formula & space group & system & method & calculated energy gap [eV] \\
\hline
rhombohedral ordered Sn0.5Si1.5O3 & R3, #146 & at the lattice parameters of SnGe3O6 & DD-PBE0 & 3.27 \\